DFT results

[r2SCAN] K2ZnC2O6 (C2/m, monoclinic): calculated band gap = 3.9 eV
[PBEsol] PdLiH (P4/mmm, tetragonal): calculated band gap = 0.0 eV
[r2SCAN] CsAlO2 (Fd-3m): calculated band gap = 5.3 eV
[HSE06] post-aragonite barium carbonate: calculated band gap = 6.5 eV
[HSE06] TiKRb2OF5 (I4, tetragonal): calculated band gap = 6.2 eV
[G0W0 with spin-orbit coupling] Ti3Bi2Sb2O12 (R3, rhombohedral): calculated band gap = 3.8 eV
[HSE06] Sc(IO3)(SeO3) (P3): calculated band gap = 4.7 eV
[HSE06] Rb2PdCl6 (P-3m1): calculated band gap = 2.4 eV
[PBE] RhAsO (Pca2_1, orthorhombic): calculated band gap = 1.1 eV
[r2SCAN] Cs3SbO3 (P213): calculated band gap = 3.5 eV
[HSE06] TiZrTe4 (P2/m, monoclinic): calculated band gap = 0.0 eV
[HSE06] CaRbHF2 (P4/mmm, tetragonal): calculated band gap = 5.7 eV
[HSE06] Na5As2H (P4mm, tetragonal): calculated band gap = 1.0 eV
[HSE06] TlCaF3 (Pm-3m): calculated band gap = 5.8 eV
[r2SCAN] ScNaGeO4 (Pnma, orthorhombic): calculated band gap = 4.3 eV
[PBEsol] Li3KSe2 (C2/m, monoclinic): calculated band gap = 2.5 eV